First-principles data

BaCu2CdF8 [I422, no. 97] was studied in r2SCAN, where its ΔH_f equals -2.6 eV/atom. Within r2SCAN, IrPtSi2 [Pmc21, no. 26] is found to have a ΔH_f of -0.8 eV/atom. SrNiPt2Ga4 [R-3m, no. 166] was studied in r2SCAN, where its ΔH_f equals -0.6 eV/atom. La4Co2Cd3 [P2/m] was studied in r2SCAN, where its ΔH_f equals -0.2 eV/atom.